First-principles data

LiInS2 (Pmn21, orthorhombic) | r2SCAN+D3(BJ)-ATM | conduction-band effective mass: 0.29 m_e
Ba2La2O2Se2S (C2/m, monoclinic) | DFT (r2SCAN) | conduction-band effective mass: 0.70 m_e
Zn5In2S8 (I-4m2, tetragonal) | DFT (r2SCAN) | conduction-band effective mass: 0.20 m_e
ordered In0.2Ga0.8P0.4As0.6 (R3m, rhombohedral) | PBEsol+D3(BJ) | conduction-band effective mass: 0.04 m_e